Simulation summary

Formula	Space group	Method	Bulk modulus [GPa]
orthorhombic ordered Sn0.5Si0.5HfO4	Immm	r2SCAN	236